Calculated properties

CdZn2SSe2 [Cm, no. 8] was studied in DFT-PBEsol, where its energy of formation equals -0.7 eV/atom. Cs2CaMgSb2 [P-4m2, no. 115] was studied in DFT-PBEsol, where its energy of formation equals -0.7 eV/atom. In2SnS [R-3m, no. 166] was studied in DFT-r2SCAN, where its energy of formation equals -0.2 eV/atom. Within DFT-HSE06, VIrNi [P6_3/mmc, no. 194] is found to have an energy of formation of -0.3 eV/atom. CeNI [P4/nmm, no. 129] was studied in HSE06+D3(BJ), where its energy of formation equals -1.9 eV/atom. Within SevenNet-0 (machine-learned potential), BaRh2Ga3 [P6/mmm, no. 191] is found to have an energy of formation of -0.6 eV/atom. Mo5Ru3 [P4/mmm] was studied in DFT-r2SCAN, where its energy of formation equals 0.2 eV/atom. Within r2SCAN+D3(BJ)-ATM, CuHg2GaS4 [I-4, no. 82] is found to have an energy of formation of -0.5 eV/atom. Within DFT-HSE06, Sc4PdHg [P4/mmm, no. 123] is found to have an energy of formation of -0.5 eV/atom. Within r2SCAN+SOC, W2GeC [P6_3/mmc, no. 194] is found to have an energy of formation of 0.2 eV/atom. Within DFT (LDA), TiNi4Cu [F-43m] is found to have an energy of formation of -0.3 eV/atom. Cu5Si (pentacopper silicide) [R32, no. 155] was studied in DFT-r2SCAN, where its energy of formation equals -0.1 eV/atom.